Calculated properties

Compound, System, Functional, Remark, ¹⁷O C_Q [MHz]
InGaZnO4 quenched into the amorphous state at 270 K ps⁻¹, "O atom (bonded to 2 In and 1 Ga; 3.04 Å from the defect) at interstitial H (charge +1; as a hydroxyl; nearest metals In at 2.6 Å, In at 2.7 Å, In at 2.8 Å, Ga at 2.8 Å and Zn at 2.9 Å)", LAK on r²SCAN geometries, such values missed their lab check; a learned potential made the glass; includes a lasting rearrangement of the glass, 4.66